Ba₃₅GeO₃₆ (P3m1, #156) by DFT-r2SCAN => modulus of rigidity (G) 25 GPa, E-modulus 68 GPa